formula & space group & system & measured & method & remark & result \\
\hline
freestanding (11-20)-oriented film of wurtzite ZnO (P63mc, 10 cation layers thick) & - & per face and per 29 Å² cell: 1 O exchanged, each for 2 Cl & - & PBEsol on r²SCAN+rVV10 geometries & not checked against measurements & surface energy (mean of both faces, relative to the crystal and free HCl and H2O at 0 K) 0.09 J m-2; energy relative to the bulk wurtzite (P63mc) phase and free HCl and H2O at 0 K 15.6 meV per cation; ΔE per O → 2 Cl exchange vs. the bare slab (HCl in, H2O out, negative if favorable) -1.744 eV; absolute value of the vacuum-level discontinuity across the film 0.01 eV \\
substrate-free HfO2 film with a thickness of 6 cation layers, cut parallel to the (010) plane of the polar Pca21 crystal & - & polar c axis, -3% in-plane biaxial strain, unpassivated & - & HSE06 on r²SCAN+rVV10 geometries & not checked against measurements; it may have no barrier to the lower form; only metastable & surface energy (mean of both faces, relative to the equally strained crystal) 1.89 J m-2; excess energy over the strain-free bulk monoclinic polymorph (P21/c) 649.4 meV per cation; absolute value of the vacuum-level discontinuity across the film 0.00 eV \\
hexagonal Co & P63/mmc & (6-1-50) facet, vicinal, unreconstructed, terrace plane: (10-10), terrace termination: short d12, edge termination: 2nd lowest PBEsol energy, min. CN: 5 (Co) & Co (phase not stated): mean surface energy 2.282 J/m² (high temperature, printed temperature unit doubtful) & r²SCAN+rVV10 on rescaled PBEsol geometries & not checked against measurements; a single point with large forces left, so relaxing it would change the energy & surface energy 2.94 J m-2 \\
freestanding (100)-oriented antipolar Pbca Hf0.5Zr0.5O2 thin film with a thickness of 6 cation layers & - & indices for lattice parameters 10.0, 5.2 and 5.1 Å, cation planes alternately Hf and Zr, ε_biaxial = -1.5%, pristine surfaces & - & r²SCAN+rVV10 & not checked against measurements; it may have no barrier to the lower form; only metastable & surface energy (mean of both faces, relative to the equally strained crystal) 2.31 J m-2; excess energy over the strain-free bulk monoclinic polymorph (P21/c) 660.2 meV per cation; E_rel with respect to the lowest minimum located for this film 133 meV per cation; absolute value of the vacuum-level discontinuity across the film 0.40 eV \\
unsupported (0001)-oriented slab of 8 cation layers from the P-3m1 hexagonal polymorph of La2O3 & - & pristine surface, indexed using lattice parameters 3.9, 3.9 and 6.1 Å & - & r²SCAN+rVV10 & not checked against measurements & surface energy (mean of both faces) 0.97 J m-2; energy above bulk hexagonal (P-3m1) 203.1 meV per cation; absolute value of the vacuum-level discontinuity across the film 0.00 eV \\
freestanding (11-20)-oriented film of wurtzite AlN (P63mc, 10 cation layers thick) & - & adsorbate density 4 H2O/27 Å² on each face & - & r²SCAN+rVV10 & this method missed its lab check & surface energy (mean of both faces, relative to the crystal and free H2O at 0 K) -2.73 J m-2 \\
cubic Rh & Fm-3m & (7 7 -1)-oriented surface, vicinal to (110), no surface reconstruction & - & DFT-PBEsol & not checked against measurements & surface energy 2.86 J m-2 \\
Ir & Fm-3m & (5 5 -1) surface, unreconstructed, vicinal to (110) & - & r²SCAN+rVV10 on rescaled PBEsol geometries & not checked against measurements & surface energy 3.42 J m-2 \\